{"compound": "Ti2Co3", "space_group": "I4/mmm", "method": "DFT (r2SCAN)", "L* (CIELAB colour)": 76, "a* (CIELAB colour)": 0.00, "b* coordinate in CIELAB colour space": -2, "C*_ab": 2}
{"compound": "Rh3CuGa4", "space_group": "I4/mmm", "method": "DFT (r2SCAN)", "L* (CIELAB colour)": 76, "a* (CIELAB colour)": 4, "b* coordinate in CIELAB colour space": 5, "C*_ab": 7}
{"compound": "Ti2MnNiRh2Al2", "space_group": "P-4m2", "method": "DFT (r2SCAN)", "L* (CIELAB colour)": 78, "a* (CIELAB colour)": 0.00, "b* coordinate in CIELAB colour space": -1, "C*_ab": 1}
{"compound": "La5RuPt2", "space_group": "C2/m", "method": "DFT (r2SCAN)", "L* (CIELAB colour)": 76, "a* (CIELAB colour)": 2, "b* coordinate in CIELAB colour space": 4, "C*_ab": 5}
{"compound": "HfRh6Ga5", "space_group": "Cmmm", "method": "DFT (r2SCAN)", "L* (CIELAB colour)": 74, "a* (CIELAB colour)": 0.00, "b* coordinate in CIELAB colour space": -1, "C*_ab": 1}
{"compound": "Pd7Au", "space_group": "Fm-3m", "method": "DFT (r2SCAN)", "L* (CIELAB colour)": 86, "a* (CIELAB colour)": 1, "b* coordinate in CIELAB colour space": 3, "C*_ab": 3}
{"compound": "Mg6RhAg5", "space_group": "Immm", "method": "DFT (r2SCAN)", "L* (CIELAB colour)": 84, "a* (CIELAB colour)": 5, "b* coordinate in CIELAB colour space": -6, "C*_ab": 7}
{"compound": "CaCu2AgAs2", "space_group": "P-3m1", "method": "DFT (r2SCAN)", "L* (CIELAB colour)": 65, "a* (CIELAB colour)": -4, "b* coordinate in CIELAB colour space": -6, "C*_ab": 7}